Simulation summary

formula	symmetry	theory	result
orthorhombic AmBr₃K	Cmcm	r²SCAN+rVV10	shortest Am–Br distance 2.97 angstrom; shortest K–Br distance 3.23 angstrom
Pt2AlO6	Pnnm	r2SCAN	shortest Al–O distance 1.88 angstrom; shortest Pt–O distance 1.99 angstrom
trigonal Ag₂Bi₂CaSr	P3m1	r²SCAN+rVV10	shortest Ag–Bi distance 2.86 angstrom; shortest Ca–Ag distance 3.15 angstrom; shortest Sr–Ag distance 3.32 angstrom
orthorhombic AuPd₄	Immm	r2SCAN	minimum Pd–Pd interatomic distance 2.75 angstrom; minimum Au–Au interatomic distance 2.80 angstrom
orthorhombic CuGe₂Mn₂	Pmma	r2SCAN	shortest Mn–Ge distance 2.42 angstrom; minimum Cu–Cu interatomic distance 2.57 angstrom
monoclinic Ba₂LaO₆Pu	P2₁/c	r²SCAN+U	shortest Pu–O distance 2.14 angstrom; shortest La–O distance 2.39 angstrom; shortest Ba–O distance 2.68 angstrom
tetragonal CsGdSe₄	P4/nbm	r²SCAN+rVV10	minimum Se–Se interatomic distance 2.40 angstrom; shortest Gd–Se distance 3.00 angstrom; shortest Cs–Se distance 3.68 angstrom
tetragonal CrPt₉Sb₂	P4/mmm	r2SCAN	shortest Cr–Pt distance 2.78 angstrom; minimum Pt–Pt interatomic distance 2.78 angstrom; shortest Pt–Sb distance 2.78 angstrom